transition-state theory on r2SCAN+rVV10 (no better than guessing on published processes) predicts that the initial uptake of bis(2,4-dimethylpentadienyl)ruthenium with no inhibitor on Si(100)-(2×1):H with one H per dimer atom versus amorphous SiO2 with 4.1 OH nm⁻² (P_prec = 10 Pa) (remark: this method missed its lab check on sticking probabilities; first steps on ideal surfaces, not a film's selectivity; one patch of a glass that a learned potential made; the slab has a lower form; this approach missed its lab check on selectivity; uptake on H-terminated Si may be too low; uptake on SiO2 is rough) has a log10 uptake rate ratio (H-terminated Si/SiO2) at 150 °C of -4.1, a log10 uptake rate ratio (H-terminated Si/SiO2) at 250 °C of -4.1 and a log10 uptake rate ratio (H-terminated Si/SiO2) at 350 °C of -3.4.